Simulation summary

We ran B3LYP-D4/C-PCM on Si–Ge bond cleavage in SiH2(OH)-GeH3 (a cluster model of SiGe) by NH2O⁻ in aqueous solution (extra explicit waters: 3, etchant: 1 M, mechanism: associative) (remark: this method missed its lab check; ωB97M-V's barriers for Ge and SiGe are far above those from measured etch rates) and found that its increase in Gibbs energy at 25 °C across the pair of points setting the barrier in ωB97M-V is 43.6 kJ mol⁻¹.